Calculated properties

## orthorhombic Y2FeIr2 (Immm, orthorhombic)
r2SCAN results
atomic volume: 19.8 Å3/atom